Calculations on γ′-V2O5 with r2SCAN+U yield a modulus of rigidity (G) of 21 GPa and an elastic modulus of 52 GPa.
With r2SCAN meta-GGA, we obtain for Al2CoLi [P4/mmm] an atomic volume of 13 Å^3/atom.
Calculations on SnGdI8O23Cl [P1] with HSE06 hybrid DFT yield a calculated electronic band gap of 4.1 eV.
With G0W0 from r2SCAN, we obtain for MgO [Fm-3m] a calculated difference between the direct and fundamental G0W0 band gaps without excitonic effects of 0.00 eV.
With a learned potential, on a structure that the potential relaxed and DFT didn't, we obtain for Ta8BaC8 [P-42m] a V_MLIP (MLIP-relaxed geometry, not DFT-relaxed) of 14.49 Å^3/atom, a MLFF formation energy E_form of the MLFF-optimised structure without DFT re-optimisation of -0.503 eV/atom and an energy relative to competing phases from a machine-learning potential, on a geometry optimized with the potential but not with DFT of 190 meV per atom.
Calculations on AlGaIn2N4 [R3m] with HSE06 hybrid DFT yield a calculated Eg (direct) of 1.42 eV and a calculated band gap including spin-orbit coupling of 1.41 eV.
With r2SCAN meta-GGA, we obtain for the neutral point defect Vac_Nb in Nb3SrCl3F6 [C2/m] (Nb-rich limit) an energy of formation of 3.0 eV.
With r2SCAN meta-GGA, we obtain for a GaCoMn2(112) slab [Imm2] a surface energy σ of 1.8 J/m2.
With r2SCAN+rVV10, we obtain for NbCrInO7 [P3] a ΔHf of -2.1 eV/atom.
With r2SCAN+rVV10, we obtain for SnNaP [R3m] an atomic volume of 26 Å^3/atom.
Calculations on an YNaCs2H6(331) slab [Fm-3m] with r2SCAN meta-GGA yield a surface energy σ of 0.3 J/m2.
With the study of a defect (r2SCAN, against HSE06's band edges, with one trapped carrier's self-interaction removed), we obtain for the point defect P_S in PbCa3S4 [P21/m] a defect formation energy at mid-gap under the most favorable growth conditions of 0.62 eV.